Computed values

Mo(NH3)(CO)2 on Mo/N-terminated β-Mo2N(001) by rev-vdW-DF2 (remark: the surface itself rearranges) -> Mo-N bond length within the adsorbate 2.29 Å, longest N-H bond length within the adsorbate 1.03 Å